DFT results

| compound | space group | case | functional | exfoliation energy in HSE06+MBD-FI [meV/Å²] |
|---|---|---|---|---|
| 2H-Se<sub>2</sub>Ta | P6<sub>3</sub>/mmc | scheme: MBD-FI, parts: layers | HSE06+MBD-FI | 22.3 |
| monoclinic H<sub>4</sub>MnO<sub>6</sub>P<sub>2</sub> | C2/c | scheme: MBD-FI, parts: layers | HSE06+MBD-FI (on r²SCAN+U+rVV10's structures) | 9.9 |
| PdPt2RhSe4I2F2 | P1 | scheme: MBD-FI, parts: layers | HSE06+MBD-FI | 10.6 |
| monoclinic Cl<sub>2</sub>Co<sub>3</sub>HgO<sub>11</sub>Si<sub>4</sub> | Cm | scheme: MBD-FI, parts: layers | HSE06+MBD-FI (on r²SCAN+U+rVV10's structures) | 7.0 |